Simulation summary

α-NbO2, sodium at an interstitial site
functional: HSE06
distance from the Na atom to its nearest neighbour, O (charge +1): 2.02 Å
distance from the Na atom to its nearest neighbour, O (charge 0): 2.02 Å